Computed values

[optB86b-vdW] 8-layer MoS2 slab with the stacking sequence AbA BcB CaC AbA BcB CaC AbA BcB, stacking order: bottom → top, anions: uppercase (remark: not checked against measurements): avg. ESP at layer 8 atoms minus avg. ESP at layer 7 atoms (bottom-up numbering) = -66.7 mV